Simulation summary

PBE0 run on GaAl5P6 [Pmm2] finished: calculated band gap E_g = 2.96 eV
GGA-PBE run on S5TaV [Pm], at 0.5 GPa finished: magnetization M = 0.03 μB/atom
PBE+D3(BJ) run on ordered InSe0.75S0.25 [P-6m2] finished: ΔE vs. P3m1 order = 0.034 meV atom⁻¹, directional harmonic mean hole mass ⟨1/m_h*⟩⁻¹ = 0.141 m0
r²SCAN run on AlCoCu [Imma], at 12 GPa finished: density of states within about 0.2 eV of the Fermi energy = 0.387 states/eV per atom, spin polarization around the Fermi energy = 18.95 %, largest local magnetic moment (spin contribution) = 1.235 Bohr magnetons